DFT results

| Formula | Case | measured | Method | Remark | Result |
|---|---|---|---|---|---|
| ZnSe (110)/AlInP₂ (100) [zincblende (110)] heterojunction, coincidence cell 3 | - | - | r²SCAN+rVV10 with dielectric-dependent hybrid r²SCAN band edges | this method missed its lab check | band offset VBM(film) − VBM(substrate) -0.59 eV; band offset CBM(film) − CBM(substrate) -0.21 eV |
| Pt (001)/SiC (110) (zinc blende type) stack | - | Pt on SiC (6H): Schottky barrier for electrons = 1.31 eV (I-V) | r²SCAN+rVV10 with HSE06 band edges | - | ΦBn 0.89 eV |
| CdSnP₂ (101) grown on AgInS₂ (101), coincidence cell 2 | - | - | r²SCAN+rVV10 | - | interface separation work (W_sep) 0.91 J m⁻²; shortest cross-interface distance d_min 2.11 Å; interface dipole energy -0.88 eV |
| TiSb₂/Ge (110) | - | - | DFT (r2SCAN) | - | energy per unit interface area 0.94 J m⁻² |
| Nb₃Rh/InAlP₂ (110) | - | - | r²SCAN with HSE06 band edges | this method failed its lab check | ΦBn 0.81 eV; ΦBp 1.42 eV |
| Tl/a-HfO₂ | - | - | DFT (r2SCAN) | a learned potential made the glass; this method failed a lab check: effective work function on HfO₂ | effective work function 3.818 eV |
| Au (001)/La-terminated X1 oxyorthosilicate-structured La₂SiO₅ (010) stack | - | - | r²SCAN+rVV10 with HSE06 band edges | - | ΦBn 3.23 eV |
| BaSi/Si (001), with interfacial Al | - | - | DFT (r2SCAN) | - | energy per unit interface area 0.41 J m⁻² |
| LaₓBi₁₋ₓInO₃ (x = 0.5)/PbHfO₃ heterojunction, (001) orientation, at the in-plane lattice constant of SrZr₀.₇₅Ge₀.₂₅O₃ | - | - | a dielectric-dependent hybrid+SOC | - | band offset VBM(first layer) − VBM(second layer) -0.126 eV; calculated bandgap of the first layer 4.018 eV; calculated bandgap of the second layer 3.416 eV |
| NbB (010) on a KDyS₂ (10-14) substrate | - | - | r²SCAN+rVV10 with HSE06 band edges | this method failed a lab check: a barrier's change between two metals on one substrate; 4f levels left out | ΦBn 0.46 eV; ΦBp 2.70 eV |
| Co₂Al₉ (001) grown on FeSi (100) | - | - | r²SCAN+rVV10 | this method failed a lab check: work of separation | interface separation energy 3.93 J m⁻² |
| IrO₂ (110)/single-layer TiS₃ junction | - | - | r²SCAN+rVV10 | the sheet didn't stay whole | unrelaxed separation energy per unit area 1.268 J m⁻²; interfacial spacing 1.994 Å; WF of the contact 6.005 eV; vacuum-level shift ΔE_vac upon sheet adsorption -1.149 eV |
| Fm-3m CoSi2(111) on I-42d CuAlSe2(101) | - | - | r²SCAN+rVV10 with HSE06 band edges | this method failed a lab check: a barrier's change between two metals on one substrate | ΦBn 1.10 eV; ΦBp 1.21 eV |
| AlₓGa₁₋ₓP (x = 0.375)/AlₓGa₁₋ₓP (x = 0.875) heterojunction, (001) orientation, at the in-plane lattice constant of GaP | - | - | HSE06+SOC | - | band offset CBM(second layer) − CBM(first layer) -0.307 eV; band offset VBM(first layer) − VBM(second layer) 0.294 eV; calculated bandgap of the first layer 2.215 eV; calculated bandgap of the second layer 2.203 eV |
| Ru/InAs (110) | - | - | DFT (r2SCAN) | - | energy per unit interface area 1.20 J m⁻² |
| CuAu₃ (111) on a SrMg₂Sb₂ (0001) substrate | - | - | r²SCAN+rVV10 with HSE06 band edges | this method failed a lab check: a barrier's change between two metals on one substrate | ΦBn 0.77 eV; ΦBp 0.52 eV |
| two-layer CuC₂NH₂Br slab | - | - | r²SCAN+rVV10 | this method failed a lab check: normal stiffness | normal interface stiffness (Knn) 47.4 GPa/nm |
| Te in place of Si at the interface of C54-TiSi2(010) on Si(001) | 0.67×10¹⁴ per cm² | - | DFT (r2SCAN) | a nearly equal site gives another shift; the contact is strongly strained; an idealized interface; this method failed its lab check | E(impurity at interface) − E(impurity in bulk Si) -2.04 eV; segregation energy from bulk C54-TiSi₂ -0.68 eV |
| HfSn on 4H-SiC(000-1) | - | - | r²SCAN with HSE06 band edges | this method failed its lab check | ΦBn 1.19 eV; ΦBp 1.94 eV |
| HgₓCd₁₋ₓS (x = 0.375)/ZnS₀.₂₅Se₀.₀₆₂₅Te₀.₆₈₇₅ heterojunction, (001) orientation, at the in-plane lattice constant of InP | - | - | HSE06+SOC | - | band offset CBM(second layer) − CBM(first layer) 1.316 eV; band offset VBM(first layer) − VBM(second layer) -0.851 eV; calculated bandgap of the first layer 1.370 eV; calculated bandgap of the second layer 1.835 eV |
| Pm-3m YMg(110) on Cmce P(010) | - | - | r²SCAN+rVV10 with HSE06 band edges | this method failed a lab check: a barrier's change between two metals on one substrate | ΦBn 0.24 eV; ΦBp 0.15 eV |
| CoSi₂/Cd₂SeTe (001) | - | - | r²SCAN with HSE06 band edges | this method failed a lab check: a barrier's change between two contacts on one III–V crystal; this method failed a lab check: a barrier's change between two nitrides or other such compounds on Si or Ge | ΦBn 0.54 eV; ΦBp 0.55 eV |
| NiSi on ZnSe(110) | - | - | DFT (r2SCAN) | - | energy per unit interface area 1.46 J m⁻² |
| CoSi (100) on a ZnGa₂O₄ (100) substrate | - | - | r²SCAN+rVV10 with HSE06 band edges | this method failed a lab check: a barrier's change between two metals on one substrate | ΦBn 1.13 eV; ΦBp 3.29 eV |